compound; system; method; remark; C 1s core-level binding energy (CLBE, from the surface's pre-adsorption vacuum level, aligned to one measured peak) [eV]
bare β-Si3N4 (0001) surface; "C atom (bonded to 3 H and C; 2.3 Å above the adsorbate-free surface's top heavy atom) of intact adsorbed SiH2(NEt2)2, surface coverage 0.67 nm⁻²"; HSE06 ΔSCF on r2SCAN+rVV10 geometries; "its lab check passed, but had no case like this; the surface is metastable, as it has a lower form; partly dissociated, with a bond stretched by over 18%; at best metastable, as a reacted form is lower"; 289.92